Calculated properties

## C6H18N4O6 (P21/c)
r2SCAN+rVV10 results
energy spacing of the two uppermost valence bands: 0.00 eV

## triclinic K2AsHF6 (P1, triclinic)
r2SCAN results
energy spacing of the two uppermost valence bands: 1.57 eV

## monoclinic K2PbBi2O6 (C2/m, monoclinic)
r2SCAN results
energy spacing of the two uppermost valence bands: 0.50 eV

## tetragonal Tl2BeSnS4 (I-4, tetragonal)
r2SCAN+rVV10 results
energy spacing of the two uppermost valence bands: 0.57 eV

## orthorhombic Rb4Ag2BiSb (Amm2, orthorhombic)
r2SCAN+rVV10 results
energy spacing of the two uppermost valence bands: 0.05 eV

## elpasolite Cs2NaInF6
r2SCAN results
energy spacing of the two uppermost valence bands: 0.00 eV

## rhombohedral Ba2OS (R-3m, rhombohedral)
r2SCAN+rVV10 results
energy spacing of the two uppermost valence bands: 0.00 eV

## monoclinic C10H6ClNO (P21/c, monoclinic)
r2SCAN+rVV10 results
energy spacing of the two uppermost valence bands: 0.00 eV

## RbAu (Pm-3m)
r2SCAN results
energy spacing of the two uppermost valence bands: 2.29 eV

## C12H18Cl3NO2Si2Ti (P-1)
r2SCAN+rVV10 results
energy spacing of the two uppermost valence bands: 0.03 eV

## rhombohedral Na2PtBr6 (R-3, rhombohedral)
r2SCAN+rVV10 results
energy spacing of the two uppermost valence bands: 0.02 eV

## KCdCl2F (P21/m)
r2SCAN+rVV10 results
energy spacing of the two uppermost valence bands: 0.03 eV

## orthorhombic BiVO4 (Cmcm, orthorhombic)
r2SCAN results
energy spacing of the two uppermost valence bands: 1.27 eV

## Er2Si2O7 (C2/m)
r2SCAN results
energy spacing of the two uppermost valence bands: 0.07 eV

## tetragonal TlF (P4/nmm, tetragonal)
r2SCAN+rVV10 results
energy spacing of the two uppermost valence bands: 1.02 eV

## monoclinic La2SbO5F (P21/c, monoclinic)
r2SCAN results
energy spacing of the two uppermost valence bands: 0.00 eV

## orthorhombic CsRbPtSe2 (Imm2, orthorhombic)
r2SCAN+rVV10 results
energy spacing of the two uppermost valence bands: 0.80 eV

## tetragonal LiAgCl2 (P-4m2, tetragonal)
r2SCAN results
energy spacing of the two uppermost valence bands: 0.00 eV

## monoclinic Ca7Ge2NbN9 (P21/m, monoclinic)
r2SCAN results
energy spacing of the two uppermost valence bands: 0.02 eV

## RaMg2Se3 (Immm)
r2SCAN+rVV10 results
energy spacing of the two uppermost valence bands: 0.41 eV

## triclinic C17H15N3OS (P-1, triclinic)
r2SCAN+rVV10 results
energy spacing of the two uppermost valence bands: 0.00 eV

## ZnBeTe2 (R3m)
r2SCAN+rVV10 results
energy spacing of the two uppermost valence bands: 0.00 eV

## AgIn2S3Cl (R-3m)
r2SCAN results
energy spacing of the two uppermost valence bands: 0.00 eV

## tetragonal GaAsO4 (I-4, tetragonal)
r2SCAN results
energy spacing of the two uppermost valence bands: 0.00 eV

## Ag2GeS3 (Cc)
r2SCAN results
energy spacing of the two uppermost valence bands: 0.12 eV

## monoclinic C8H8BrNO2 (P21, monoclinic)
r2SCAN+rVV10 results
energy spacing of the two uppermost valence bands: 0.00 eV

## β-K2Hg3Ge2S8
r2SCAN+rVV10 results
energy spacing of the two uppermost valence bands: 0.39 eV

## monoclinic K2Tl2CdF6 (C2/m, monoclinic)
r2SCAN results
energy spacing of the two uppermost valence bands: 0.42 eV

## tetragonal Li2Ti2Pt2GaAl (P-4m2, tetragonal)
r2SCAN results
energy spacing of the two uppermost valence bands: 0.01 eV

## orthorhombic La5B4N9 (Pbcm, orthorhombic)
r2SCAN results
energy spacing of the two uppermost valence bands: 0.00 eV

## CsCuO2 (Cmcm)
r2SCAN results
energy spacing of the two uppermost valence bands: 0.00 eV

## GeH4 (P212121)
r2SCAN+rVV10 results
energy spacing of the two uppermost valence bands: 0.00 eV